DFT results

Te_Sb at the InAs/GaSb(001) interface (1.33·10¹⁴ at./cm²) was studied in r²SCAN, where its ΔE_seg (GaSb bulk → interface) equals -0.18 eV. I4/mcm CoSn2(100) on 6H SiC(0001)B was studied in r2SCAN+rVV10 with HSE06 band edges (remark: this method failed a lab check: a barrier's change between two metals on one substrate), where its Ec − EF at the interface equals 1.68 eV and its EF − Ev at the interface equals 1.23 eV. Within r2SCAN+rVV10 with HSE06 band edges, P6/mmm TaB2(0001) on I4mm Pb2ZrTiO6(100) [perovskite (110)] (remark: this method failed a lab check: a barrier's change between two metals on one substrate) is found to have an EF − Ev at the interface of 2.47 eV. a-Hf0.9Nd0.1O1.95 on GaN was studied in r²SCAN (remark: a learned potential made the glass), where its insulator mass density ρ equals 8.697 g/cc and its optical dielectric constant of the insulator equals 4.081. When Co on CdTe is measured, the Schottky barrier for electrons is 0.7 eV (single crystal, n-type, chemically etched (Br in methanol) surface, approximate, I-V). Within r2SCAN with HSE06 band edges, CdTe(001) with a Co overlayer (remark: this method failed a lab check: a barrier's change between two contacts on one III–V crystal; this method failed a lab check: a barrier's change between two nitrides or other such compounds on Si or Ge) is found to have an Ec − EF at the interface of 0.91 eV and an EF − Ev at the interface of 0.33 eV. Within r2SCAN+rVV10 with HSE06 band edges, the I4/mmm Th2N2Te(101)/Fm-3m Li2S(111) interface is found to have a valence band lineup (film measured from the substrate) of 1.98 eV and a conduction band lineup (film measured from the substrate) of -0.30 eV. Within r²SCAN, the crystalline W3Ti–a-Al2O3 interface, with 4.5 interfacial O atoms per nm² (remark: a learned potential made the glass) is found to have a Φm,vac (separated metal slab) of 5.008 eV and an ideal work of separation with unrelaxed surfaces of 2.084 J/m2. Within r²SCAN, the crystalline Ru3Zr–a-HfO2 interface, with 2 interfacial O atoms per nm² (remark: a learned potential made the glass; this method failed its lab check) is found to have a Φm,eff of 4.208 eV.